Calculated properties

HSE06 gives an O vacancy with added N near the interface of amorphous SiO2 on amorphous InGaZnO4 (5.6 Å into the amorphous SiO2 from interface 1) (remark: one site in one model; a metastable level; this method missed its lab check) an ε(+2/+1) − E_VBM, a-InGaZnO4 of 1.59 eV and an ε(+1/0) − E_VBM, a-InGaZnO4 of 1.12 eV.